Computed values

## Hf4InGa (space group C2/m), on the lattice of Ti4InGa
r2SCAN results
remark: doubtful: it relaxed to a cell whose proportions differ from the given one's by over 8%
density of states within about 0.2 eV of the Fermi level: 0.549 states/eV per atom